Calculated properties

r2SCAN gives Ba2ErSbO6 (Fm-3m, no. 225) an electron density of states mass of 0.40 m_e, an effective density of conduction states at 300 K of 6.3e+18 per cm³, a distance to the next conduction band of 0.70 eV, a hole mass of 2.2 m_e, a hole density of states mass of 7.2 m_e and an effective density of valence states at 300 K of 4.8e+20 per cm³.
r2SCAN+rVV10 gives Ca2PbGeCl8 (P2/m, no. 10) an electron density of states mass of 1.4 m_e, an effective density of conduction states at 300 K of 4.2e+19 per cm³, a distance to the next conduction band of 0.39 eV, a hole mass of 1.9 m_e, a hole density of states mass of 3.1 m_e and an effective density of valence states at 300 K of 1.3e+20 per cm³.
r2SCAN+U predicts that Cs2Mg3MoF12 (C2/m, no. 12) has an electron density of states mass of 15 m_e, an effective density of conduction states at 300 K of 1.5e+21 per cm³, a distance to the next conduction band of its spin of 3.44 eV, a distance to the conduction bottom of the other spin of 1.11 eV, a hole mass of 46 m_e and a hole density of states mass of 14 m_e.
r2SCAN predicts that La3IrO7 (Cmcm) has an electron density of states mass of 6.7 m_e, an effective density of conduction states at 300 K of 4.4e+20 per cm³, a distance to the next conduction band of its spin of 0.00 eV, a hole mass of 5.1 m_e, a hole density of states mass of 7.0 m_e and an effective density of valence states at 300 K of 4.6e+20 per cm³.
r2SCAN+rVV10 gives Cs2MgSiS4 (Fddd, no. 70) an electron density of states mass of 0.36 m_e, an effective density of conduction states at 300 K of 5.4e+18 per cm³, a distance to the next conduction band of 0.11 eV, a hole mass of 2.3 m_e, a hole density of states mass of 2.8 m_e and an effective density of valence states at 300 K of 1.2e+20 per cm³.
r2SCAN gives CaZn2Si2O7·H2O (Aea2) an electron density of states mass of 0.45 m_e, an effective density of conduction states at 300 K of 7.6e+18 per cm³, a distance to the next conduction band of 0.87 eV, a hole mass of 4.9 m_e, a hole density of states mass of 5.9 m_e and an effective density of valence states at 300 K of 3.6e+20 per cm³.
r2SCAN predicts that Bi3Al5S12 (Ia-3d, no. 230) has an electron density of states mass of 2.8 m_e, an effective density of conduction states at 300 K of 1.2e+20 per cm³, a distance to the next conduction band of 0.00 eV, a hole mass of 3.3 m_e, a hole density of states mass of 8.5 m_e and an effective density of valence states at 300 K of 6.2e+20 per cm³.
r2SCAN predicts that SrPtP2O7 (Imma, no. 74) has an electron density of states mass of 6.4 m_e, an effective density of conduction states at 300 K of 4.1e+20 per cm³, a distance to the next conduction band of 0.24 eV, a hole mass of 0.51 m_e, a hole density of states mass of 5.2 m_e and an effective density of valence states at 300 K of 2.9e+20 per cm³.
r2SCAN+rVV10 gives Cs4Na2BiP (P-6m2) an electron density of states mass of 0.18 m_e, an effective density of conduction states at 300 K of 1.8e+18 per cm³, a distance to the next conduction band of 1.39 eV, a hole mass of 3.8 m_e, a hole density of states mass of 7.0 m_e and an effective density of valence states at 300 K of 4.6e+20 per cm³.
r2SCAN+rVV10 gives ScSbTe3 (Pnma, no. 62) an electron density of states mass of 1.1 m_e, an effective density of conduction states at 300 K of 3e+19 per cm³, a distance to the next conduction band of 0.00 eV, a hole mass of 0.78 m_e, a hole density of states mass of 1.2 m_e and an effective density of valence states at 300 K of 3.3e+19 per cm³.
r2SCAN gives NaLiPbO3 (C2/m, no. 12) an electron density of states mass of 0.37 m_e, an effective density of conduction states at 300 K of 5.5e+18 per cm³, a distance to the next conduction band of 2.48 eV, a hole mass of 3.8 m_e, a hole density of states mass of 5.8 m_e and an effective density of valence states at 300 K of 3.5e+20 per cm³.
r2SCAN+U+rVV10 gives Ni(BF4)2 (C2/c, no. 15) an electron density of states mass of 23 m_e, an effective density of conduction states at 300 K of 2.7e+21 per cm³, a distance to the next conduction band of its spin of 0.00 eV, a distance to the conduction bottom of the other spin of 2.49 eV, a hole density of states mass of 20 m_e and an effective density of valence states at 300 K of 2.2e+21 per cm³.
r2SCAN gives LiYPtGe (F-43m, no. 216) an electron density of states mass of 0.96 m_e, an effective density of conduction states at 300 K of 2.4e+19 per cm³, a distance to the next conduction band of 0.92 eV, a hole mass of 0.24 m_e, a hole density of states mass of 1.6 m_e and an effective density of valence states at 300 K of 5.2e+19 per cm³.
r2SCAN+rVV10 gives NaAgSr2Cl6 (R3) an electron density of states mass of 0.45 m_e, an effective density of conduction states at 300 K of 7.6e+18 per cm³, a distance to the next conduction band of 1.94 eV, a hole mass of 13 m_e, a hole density of states mass of 16 m_e and an effective density of valence states at 300 K of 1.6e+21 per cm³.
r2SCAN gives Na3Sr2PaO6 (C2/m, no. 12) an electron density of states mass of 22 m_e, an effective density of conduction states at 300 K of 2.5e+21 per cm³, a distance to the next conduction band of 0.60 eV, a hole mass of 3.9 m_e, a hole density of states mass of 9.6 m_e and an effective density of valence states at 300 K of 7.4e+20 per cm³.
r2SCAN+rVV10 predicts that RbMgPdCl6 (C2, no. 5) has an electron density of states mass of 6.6 m_e, an effective density of conduction states at 300 K of 4.3e+20 per cm³, a distance to the next conduction band of its spin of 4.41 eV, a distance to the conduction bottom of the other spin of 0.18 eV, a hole mass of 11 m_e and a hole density of states mass of 7.0 m_e.
r2SCAN predicts that Na3Ca2TaO6 (Fddd) has an electron density of states mass of 1.3 m_e, an effective density of conduction states at 300 K of 3.6e+19 per cm³, a distance to the next conduction band of 0.20 eV, a hole mass of 4.5 m_e, a hole density of states mass of 7.8 m_e and an effective density of valence states at 300 K of 5.4e+20 per cm³.
r2SCAN predicts that LiAcSbH (P3m1, no. 156) has an electron density of states mass of 0.35 m_e, an effective density of conduction states at 300 K of 5.1e+18 per cm³, a distance to the next conduction band of 1.59 eV, a hole mass of 1.4 m_e, a hole density of states mass of 1.4 m_e and an effective density of valence states at 300 K of 4.2e+19 per cm³.
r2SCAN+rVV10 gives C13H12N2O5 (P-1) an electron density of states mass of 8.4 m_e, an effective density of conduction states at 300 K of 6.1e+20 per cm³, a distance to the next conduction band of 0.14 eV, a hole mass of 13 m_e, a hole density of states mass of 8.0 m_e and an effective density of valence states at 300 K of 5.7e+20 per cm³.
r2SCAN+rVV10 predicts that Rb3CeBi2S6 (C2/m, no. 12) has an electron density of states mass of 1.2 m_e, an effective density of conduction states at 300 K of 3.3e+19 per cm³, a distance to the next conduction band of its spin of 0.17 eV, a distance to the conduction bottom of the other spin of 0.01 eV, a hole density of states mass of 21 m_e and an effective density of valence states at 300 K of 2.4e+21 per cm³.
r2SCAN+rVV10 gives Tl2LaPrS4 (P2/m, no. 10) an electron density of states mass of 1.6 m_e, an effective density of conduction states at 300 K of 5.2e+19 per cm³, a distance to the next conduction band of 0.05 eV, a hole mass of 0.40 m_e, a hole density of states mass of 0.41 m_e and an effective density of valence states at 300 K of 6.6e+18 per cm³.
r2SCAN gives CaMgF4 (Cmc2_1, no. 36) an electron density of states mass of 0.65 m_e, an effective density of conduction states at 300 K of 1.3e+19 per cm³, a distance to the next conduction band of 1.61 eV, a hole mass of 9.5 m_e, a hole density of states mass of 16 m_e and an effective density of valence states at 300 K of 1.6e+21 per cm³.
r2SCAN+U predicts that Li2CuCo2O6 (C2/m) has an electron density of states mass of 15 m_e, an effective density of conduction states at 300 K of 1.5e+21 per cm³, a distance to the next conduction band of its spin of 0.34 eV, a hole mass of 6.4 m_e, a hole density of states mass of 7.8 m_e and an effective density of valence states at 300 K of 5.5e+20 per cm³.
r2SCAN+U gives NiSb3(PO4)6 (R3, no. 146) an electron density of states mass of 9.5 m_e, an effective density of conduction states at 300 K of 7.4e+20 per cm³, a distance to the next conduction band of its spin of 1.69 eV, a distance to the conduction bottom of the other spin of 2.68 eV, a hole mass of 24 m_e and a hole density of states mass of 18 m_e.
r2SCAN gives SrLaAgS3 (Pnma, no. 62) an electron density of states mass of 2.0 m_e, an effective density of conduction states at 300 K of 7.2e+19 per cm³, a distance to the next conduction band of 0.00 eV, a hole mass of 0.91 m_e, a hole density of states mass of 0.89 m_e and an effective density of valence states at 300 K of 2.1e+19 per cm³.
r2SCAN+rVV10 predicts that NaCa2ScTe4 (P2/m, no. 10) has an electron density of states mass of 0.95 m_e, an effective density of conduction states at 300 K of 2.3e+19 per cm³, a distance to the next conduction band of 0.89 eV, a hole mass of 0.50 m_e, a hole density of states mass of 0.58 m_e and an effective density of valence states at 300 K of 1.1e+19 per cm³.
r2SCAN+rVV10 gives C36H36Fe2O2S2Sn (P1, no. 1) an electron density of states mass of 9.0 m_e, an effective density of conduction states at 300 K of 6.8e+20 per cm³, a distance to the next conduction band of 0.04 eV, a hole density of states mass of 19 m_e, an effective density of valence states at 300 K of 2e+21 per cm³ and a distance to the next valence band of 0.02 eV.
r2SCAN+rVV10 predicts that K2NaInBr4 (P2/m, no. 10) has an electron density of states mass of 0.70 m_e, an effective density of conduction states at 300 K of 1.5e+19 per cm³, a distance to the next conduction band of 0.96 eV, a hole mass of 2.4 m_e, a hole density of states mass of 3.3 m_e and an effective density of valence states at 300 K of 1.5e+20 per cm³.
r2SCAN+rVV10 predicts that Rb2MgPa2Se6 (C2/m, no. 12) has an electron density of states mass of 6.1 m_e, an effective density of conduction states at 300 K of 3.8e+20 per cm³, a distance to the next conduction band of its spin of 0.06 eV, a hole density of states mass of 18 m_e, an effective density of valence states at 300 K of 1.9e+21 per cm³ and a distance to the next valence band of its spin of 0.08 eV.
r2SCAN+U+rVV10 gives ordered VI0.5Br2.5 (P1, no. 1) an electron density of states mass of 19 m_e, an effective density of conduction states at 300 K of 2.2e+21 per cm³, a distance to the next conduction band of its spin of 0.01 eV, a hole mass of 4.7 m_e, a hole density of states mass of 6.9 m_e and an effective density of valence states at 300 K of 4.6e+20 per cm³.
r2SCAN+rVV10 gives KZnGaCl4 (P2_1/m, no. 11) an electron density of states mass of 0.80 m_e, an effective density of conduction states at 300 K of 1.8e+19 per cm³, a distance to the next conduction band of 0.61 eV, a hole mass of 1.9 m_e, a hole density of states mass of 3.0 m_e and an effective density of valence states at 300 K of 1.3e+20 per cm³.
r2SCAN predicts that Cs3PmNb2O8 (P-3m1) has an electron density of states mass of 1.6 m_e, an effective density of conduction states at 300 K of 5e+19 per cm³, a distance to the next conduction band of 0.00 eV, a hole mass of 5.4 m_e, a hole density of states mass of 12 m_e and an effective density of valence states at 300 K of 1e+21 per cm³.